ordered Rb0.5Li0.5HBrCl (#5), C2-type order, 44% pairs of dissimilar atoms by HSE -> energy relative to the C2 order with 67% unlike pairs 4.517 meV/atom
ordered MgSi0.5Ge0.5PAs (#5), C2-type order, 50% pairs of dissimilar atoms by PET-OMat-S+D3(BJ) (machine-learned potential) -> energy relative to the C2 order with 67% unlike pairs 1.731 meV/atom